compound	symmetry	method	bulk modulus [GPa]
LiCa4Al3N6	Im-3m	SevenNet-0 (machine-learned potential)	40